Simulation summary

With r2SCAN+rVV10, we obtain for hexagonal Ni3MgLaB (P6/mmm) a shear modulus of 53 GPa and a Young's modulus of 138 GPa.